Calculated properties

compound, symmetry, method, electron band mass [m_e]
TlGdZnSe3, Cmcm, r2SCAN+rVV10, 1.90
Rb4CdNp3O12, Im-3m, DFT-r2SCAN, 2.80
C26H24Br2CoN4O8, P-1, r2SCAN+rVV10, 8.10
Rb2CrI5, Cm, r2SCAN+U+rVV10, 4.20
LiTlPb2Cl6, R3, r2SCAN+rVV10, 1.50
IF7, Aea2, r2SCAN+rVV10, 1.20
BeMnSi2O6, C2/c, r2SCAN+U, 0.53
TlMn(SeO4)2, C2/m, DFT-r2SCAN, 2.60
Ca2AuAs, Fm-3m, DFT-r2SCAN, 0.17
RaPbTeO6, P312, DFT-r2SCAN, 0.45
Ca5MnCl12, C2/m, r2SCAN+U+rVV10, 3.80
tetradymite (Bi2Te2S), -, r2SCAN+rVV10, 0.13